SrRa₃S₄ [Cmmm, #65] was studied in r2SCAN+rVV10, where its Bader partial charge averaged over Ra sites equals 1.49 e, its Bader partial charge averaged over Sr sites equals 1.56 e and its Bader partial charge averaged over S sites equals -1.50 e.

Within r2SCAN, HfNd₂S₅ [Pnma, #62] is found to have a Bader partial charge averaged over Nd sites of 1.96 e, a Bader partial charge averaged over Hf sites of 2.26 e and a Bader partial charge averaged over S sites of -1.24 e.